Computed values

With GAM, we obtain for a (100)-oriented Fe4Pd5 surface in I4/mmm, no. 139 (film 8.0 angstroms in thickness) a N(E) within ~0.2 eV of E_F of 0.911 states/eV per atom, a spin polarization around the Fermi energy of -74.83 % and a maximum local spin moment of 3.127 μB.
With r²SCAN, we obtain for an Ag_Cu center in Cu2InAlTe4 in I-42m, no. 121 (x_Ag = 6.25%) a calculated widest gap in the density of states around E_F of 0.612 eV and a calculated E_gap (HOMO-LUMO) of 0.612 eV.
With r²SCAN, we obtain for an In_W center (6-fold site) in a sheet of WSTe (1 of 12 replaced) an electron affinity of 4.84 eV.
With GGA-PBEsol, we obtain for a neutral V_Y center in YGaF6 in Fm-3m, no. 225 (32-atom simulation cell) a net μ_spin per cell of 3 μB and a maximum local spin moment of 0.387 μB.
With HSE, we obtain for a (11-20)-oriented Co2AgCu surface in R-3m, no. 166 (film 5.2 angstroms in thickness) a net magnetization of 1.03 μ_B/atom.
Calculations on LaIrZn11 in P-1 with r²SCAN yield an a of 5.082 Å, a lattice parameter b of 6.825 Å and a c-axis length of 6.850 Å.
Calculations on Au3O4 in P21/c, no. 14 with LDA (remark: doubtful: it includes the strain energy of another functional's geometry) yield a ΔH_f of -0.22 eV/atom.
With HISS, we obtain for IrPTe in P213, no. 198 a calculated bandgap of 1.86 eV.
Calculations on a (110)-oriented Sr3Au2Sn surface in P4/mmm, no. 123 (film 10.7 angstroms in thickness) with HSE12 yield a calculated bandgap of 0.00 eV.
Calculations on a Ge_Bi center in BiInO3 (bismuth indate) in R3c, no. 161 (1 of 8 replaced) with PET-OMat-S (machine-learned potential) yield a substitutional energy of 0.93 eV.
Calculations on a (100)-oriented Rh2Ge surface in Pnma, no. 62 (film 10.8 angstroms in thickness) with r²SCAN+SOC (remark: doubtful: it includes the strain energy of another functional's geometry) yield a surface energy of 1.89 J m⁻².
Calculations on the (11-20) surface of V2CoNiSi2 in R-3m (7.6 Å film) with r²SCAN yield a net magnetization of 0.47 μ_B/atom.
Calculations on a neutral Al_In center in InGa2AlAs4 in I-4, no. 82 (32-atom supercell, referenced to the pure elements) with r²SCAN yield a formation enthalpy of -0.44 eV.
With r²SCAN+rVV10, we obtain for a Mn_Ni center in Ti4NiCu in P4/mmm, no. 123 (1 of 4 replaced) a N(E) within ~0.4 eV of E_F of 0.763 states/eV per atom.
Calculations on Ti substituting for Hf in tetragonal SrHfO3 in I4/mcm (1 in 6) with r²SCAN yield an a of 5.705 Å, a c-axis length of 8.220 Å, a ⟨d⟩ from the doped site to its 6 NNs of 1.978 Å and a lattice volume change on a per-atom basis of -2.191 %.
Calculations on a Ge_In center (next to 2 As and 2 P) in In3Ga3PAs5 in Pm, no. 6 (1 of 6 replaced) with GGA-PBEsol (remark: doubtful) yield a substitutional energy of 0.98 eV.
Calculations on a (010)-oriented MgCd4Se2Te3 surface in Cm, no. 8 (film 6.7 angstroms in thickness) with r²SCAN+rVV10 (remark: doubtful: it includes the strain energy of another functional's geometry) yield a surface energy of 0.43 J m⁻².
Calculations on a Cd_W center in hP12-tungsten diboride in P63/mmc, no. 194 (1 of 16 replaced) with r²SCAN+SOC (remark: doubtful: it includes the strain energy of another functional's geometry) yield a substitutional energy of 4.06 eV.
With r²SCAN, we obtain for ZnHfN2 in P3m1, no. 156 a ΔH_f of -1.17 eV/atom.
Calculations on Pb substituting for In in Ba3InO in R-3m (1 in 7) with r²SCAN+SOC yield a N(E) within ~0.4 eV of E_F of 0.689 states/eV per atom.
Calculations on a neutral Ir-on-Ru antisite (site 1 of 2) in Ru2IrCuAl4 in P4/mmm (32-atom cell) with r²SCAN yield an average displacement of first-nearest-neighbor atoms away from the defect site of 0.024 Å and a largest atomic shift in the host crystal of 0.025 Å.
Calculations on a neutral Ga_In center (next to 2 P and 2 Sb) in In2Ga3P2Sb3 in Cm, no. 8 (30-atom simulation cell) with r²SCAN yield an average displacement of first-nearest-neighbor atoms away from the defect site of -0.136 Å and a largest atomic shift in the host crystal of 0.138 Å.
Calculations on a neutral Cu_i center in YCu3P2 in P-1, no. 2 (24-atom simulation cell) with GGA-PBEsol yield a largest atomic shift in the host crystal of 0.871 Å.
Calculations on Pb2AlTaO6 in Fm-3m, no. 225 with HSE yield a calculated widest gap in the density of states around E_F of 3.757 eV and a calculated E_gap (HOMO-LUMO) of 3.757 eV.
Calculations on Cr substituting for Mg (site 1 of 2) in Mg3V2O8 in Cmce (1 in 6) with GGA-PBEsol yield a calculated E_gap (HOMO-LUMO) of 0.000 eV.
With r²SCAN, we obtain for V8Cr in I4/mmm a mean atomic volume of 13.0 Å3/atom.
Calculations on the (100) surface of LaRhNiSi2 in P4/nmm (6.1 Å film) with vdW-DF-cx yield a N(E) within ~0.2 eV of E_F of 0.953 states/eV per atom.
Calculations on FeCo6Ni5 in Immm, no. 71 with MEAM (force field) yield a bulk modulus B of 207 GPa.
Calculations on a neutral Sc_Y center (site 2 of 2) in La2Y3ScTe6 in P-1, no. 2 (36-atom supercell, referenced to the pure elements) with HSE (remark: doubtful: it includes the strain energy of another functional's geometry) yield a formation enthalpy of 0.69 eV.
Calculations on a neutral Al_Cu center (next to 6 Al, 2 Au and 4 Cu) in AuCu3Al2 in C2/c, no. 15 (48-atom supercell, referenced to the pure elements) with r²SCAN yield a formation enthalpy of 0.38 eV.
With rVV10, we obtain for a sheet of GeBiTe3 in P-31m (2 layers) an electron effective mass m* of 0.09 m₀.
With r²SCAN, we obtain for P substituting for Se in CdZn4S4Se in I-4m2 (1 in 5) (remark: doubtful) a substitutional energy of 2.30 eV.